| crystal | space group | case | method | calculated Kane energy at the minimum direct band gap [eV] |
|---|---|---|---|---|
| triclinic Na2(BF4)(BH4) | No. 1 | gap: G0W0, wavelength: 157, thickness: 500 | r2SCAN | 1.72 |
| orthorhombic lithium technetium nitride Li2TcN3 | No. 36 | - | r2SCAN | 0.21 |